Formula, Symmetry, Theory, Remark, Mixing enthalpy with respect to Cmcm YNiGa2 and Cmcm YNiAl2 [meV/atom]
YNiAlGa, Cmc21, LDA, doubtful: it includes the strain energy of another functional's geometry, -2.288